Calculated properties

Crystal; System; Method; Remark; Result
Mo + Sn system (two neutral atoms in free space); state: lowest found, energy reference: free atoms; scalar-relativistic r2SCAN; not checked against measurements; pair potential V(r) at r = 2.4 Å -1.184 eV
P + Ba system (two neutral atoms in free space); state: lowest found, energy reference: free atoms; scalar-relativistic MP2; "not checked against measurements; less sure, as one determinant describes the pair poorly"; pair potential V(r) at r = 1.6 Å 15.12 eV